optB88-vdW//rev-vdW-DF2 gives the reaction SiH3N(CH3)2* → SiH2N(CH3)2* + H* on Si-terminated CoSi2(111) precovered with 2.7 Me-amd per nm² (1.49 nm² cell, Me-amd: N,N'-dimethylacetamidinate) (remark: the same calculation in rev-vdW-DF2 missed its lab check on clean surfaces' barriers; the layer has a lower arrangement that the search missed; the clean surface was searched harder than the layer; it binds differently on the clean surface; the clean surface's cell may differ in width; the clean surface's value is doubtful) a transition-state energy relative to that on the clean surface, both referenced to the gas phase of 0.75 eV.
RPBE//rev-vdW-DF2 gives the dissociation of adsorbed CH$_3$CH$_2$I into C$_2$H$_5$* and I* on Ru(0001) bearing 1.3 2,3-dimethyl-1,3-butadiene per nm² (1.59 nm² cell, dmbd: 2,3-dimethylbutadiene) (remark: the clean surface's cell may differ in width; further bonds break past the saddle) a transition-state energy relative to that on the clean surface, both referenced to the gas phase of 0.25 eV.
optB88-vdW//rev-vdW-DF2 gives the reaction MoO2(acac)2* → MoO2(CH3C(O)CC(CH3)O)(acac)* + H* on Mo(110) precovered with 1.1 acac per nm² (1.75 nm² cell, acac: acetylacetonate) (remark: the same calculation in rev-vdW-DF2 missed its lab check on clean surfaces' barriers; the barrier may be far too high, as the path may not begin at the reactant's lowest pose; the search may have missed a lower arrangement of the layer; the clean surface's value is doubtful) a transition-state energy relative to that on the clean surface, both referenced to the gas phase of -0.05 eV.
r2SCAN+rVV10//rev-vdW-DF2 gives the reaction Si3H8* → SiH3SiH2SiH2* + H* on Ru/Si-terminated CsCl-type RuSi(110) precovered with 7.2 Cl per nm² (0.97 nm² cell) (remark: the same calculation in rev-vdW-DF2 missed its lab check on clean surfaces' barriers; the barrier may be too high, as the path starts above the reactants' lowest state; the saddle has no imaginary mode on a rigid slab; the surface itself rearranges; the layer rearranges into a higher form than its reference, and a lower one may exist; the clean surface was searched harder than the layer; the saddle is mainly another motion than the bond's breaking) a transition-state energy relative to that on the clean surface, both referenced to the gas phase of 2.40 eV.
rev-vdW-DF2 gives the elementary step SiH$_3$N(CH$_3$)$_2$* → SiH$_2$N(CH$_3$)$_2$* + H* on the Si termination of Mo$_3$Si(110) at 5.9 nm⁻² I precoverage (1.35 nm² of surface per periodic cell) (remark: this method missed its lab check on clean surfaces' barriers; the layer rearranges into a higher form than its reference, and a lower one may exist; getting through the layer probably has a higher barrier; it binds differently on the clean surface) a transition-state energy relative to that on the clean surface, both referenced to the gas phase of 2.69 eV.
optB88-vdW//rev-vdW-DF2 gives SiCl$_4$* → SiCl$_3$* + Cl*, Ni/Si-terminated NiSi(111), 0.6 iPr-dad nm⁻² precoverage (1.54 nm² cell, iPr-dad: 1,4-diisopropyl-1,4-diazabutadiene) (remark: the same calculation in rev-vdW-DF2 missed its lab check on clean surfaces' barriers; the saddle is mainly another motion than the bond's breaking; the clean surface's cell may differ in width) a transition-state energy relative to that on the clean surface, both referenced to the gas phase of -0.30 eV.
optB88-vdW//rev-vdW-DF2 gives CH$_3$OH(ads) → CH$_2$OH(ads) + H(ads) on Ir(111) at a CH$_2$CHCH$_2$ precoverage of 2.9 nm⁻² (1.03 nm² of surface per periodic cell) (remark: the same calculation in rev-vdW-DF2 missed its lab check on clean surfaces' barriers; it binds differently on the clean surface) a transition-state energy relative to that on the clean surface, both referenced to the gas phase of 0.31 eV.
rev-vdW-DF2 gives the reaction Rh(EtCp)(chd)* → Rh(cyclo[CH2CHCHCHCHCH])(EtCp)* + H* on Rh(211) precovered with 11.2 H per nm² (1.78 nm² cell, chd: 1,3-cyclohexadiene) (remark: this method missed its lab check on clean surfaces' barriers; the barrier may be far too high, as the path may not begin at the reactant's lowest pose; only an estimate, as no saddle converged; it binds differently on the clean surface; further bonds break past the saddle) a transition-state energy relative to that on the clean surface, both referenced to the gas phase of 1.18 eV.